Calculated properties

According to r2SCAN meta-GGA, Al4Cu3Y2Zn in P-4m2 has a g(EF) of 0.43 per eV per atom.
At the r2SCAN meta-GGA level, CsN3O11U in R-3c shows an n-type DOS effective mass of 49 m₀, an effective density of states for electrons at T = 300 K of 8.6e+21 cm⁻³, a gap to the next-higher conduction band of 0.00 eV, a hole mass of 48 m₀, a m*_DOS,h of 35 m₀ and a Nv at 300 K of 5.2e+21 cm⁻³.
According to r2SCAN meta-GGA, Mg12Y in I4/mmm has a real part of the relative permittivity at 633 nm of -26 and an imaginary relative permittivity (2nk) at 633 nm of 21.
At the r2SCAN meta-GGA level, Ca3Pt6SiB2 in R-3m shows a bulk modulus B0 of 149 GPa.
According to r2SCAN meta-GGA, B2Rh3Tb in P6/mmm has a per-atom electron population of the occupied Tb(5d) states of 2.0, a centroid of the occupied Tb 5d PDOS (EF = 0) of -2.98 eV, a per-atom electron population of the occupied Rh(4d) states of 8.2, a centroid of the occupied Rh 4d PDOS (EF = 0) of -3.32 eV, a per-atom electron population of the occupied B(2p) states of 2.4 and a centroid of the occupied B 2p PDOS (EF = 0) of -4.33 eV.
At the r2SCAN meta-GGA level, HfPd9Sb2 in P4/mmm shows a real part of the relative permittivity at 633 nm of 4.9 and an imaginary relative permittivity (2nk) at 633 nm of 31.
According to r2SCAN+U+rVV10, Co9FeO20 in P-1 has a per-atom electron population of the occupied Co(3d) states of 6.9, a DOS-weighted average of E − E_VBM over occupied Co 3d states of -3.92 eV, a per-atom electron population of the occupied Fe(3d) states of 5.6, a DOS-weighted average of E − E_VBM over occupied Fe 3d states of -6.02 eV, a per-atom electron population of the occupied O(2p) states of 4.8 and a DOS-weighted average of E − E_VBM over occupied O 2p states of -3.45 eV.
At the r2SCAN meta-GGA level, Au2CaGaZn2 in P-3m1 shows a CIELAB lightness L* of 88, an a* of -2, a CIELAB b* of -1 and a chroma C* of 2.
According to r2SCAN+rVV10 shifted to the HSE06 gap, Br4Cs2KRb in P2/m has a long-wavelength index of refraction of 1.62, an optical dielectric constant of 2.62, a n(589 nm) of 1.64, a zero-frequency electronic birefringence Δn(0) of 0.003, a birefringence at 589 nm of 0.003 and an Abbe number Vd of 38.
At the r2SCAN meta-GGA level, Mg2InPN4 in Pmn21 shows an effective mass of electrons of 0.31 m₀.
At the r2SCAN meta-GGA level, Ba3Cu4Si4 in C2/m shows a CIELAB lightness L* of 73, an a* of 6, a CIELAB b* of 14 and a chroma C* of 15.
At the r2SCAN meta-GGA level, C2GeSe3Y6 in C2/m shows an unscreened intraband plasma energy of 1.56 eV, a lowest bare plasma energy over all polarisations of 1.35 eV, a lowest plasmon excitation energy of 16.16 eV, a solar-weighted absorptance of an optically thick sample of 66 %, a luminous transmittance of a 10 nm thick film of 46 % and a width of the hyperbolic region of 0.00 eV.
According to r2SCAN meta-GGA, CuSn2Ta in P4/nmm has a per-atom electron population of the occupied Sn(5p) states of 2.8 and a centroid of the occupied Sn 5p PDOS (EF = 0) of -4.16 eV.
At the r2SCAN meta-GGA level, Ag3NpSe4 in C2/m shows a magnetic moment on the neptunium atom of 3.09 μ_B.
According to r2SCAN+rVV10, AtLuTe in Pmmn has a mean atomic volume of 38 A^3/atom.
At the HSE06 hybrid DFT level, Cd2MgSe3 in Imm2 shows a calculated E_gap of 2.2 eV.